At the DFT-LDA level, the neutral Hg_S defect (site 1 of 2) in HgZn5S4Te2 [No. 146] (24-atom supercell, referenced to the pure elements) (remark: doubtful: it includes the strain energy of another functional's geometry) shows a formation energy of 2.9 eV.
According to r2SCAN meta-GGA, the neutral N_i defect in MgCo [No. 227] (24-atom simulation cell, Mg-rich chemical potentials) has a formation energy of -0.9 eV.